DFT results

vdW-DF2 predicts that a (010) film of Mo1 Si1 Ta1 (~12 Å thick ({100} of the parent tetragonal lattice)) has a vacuum work function of 3.83 eV.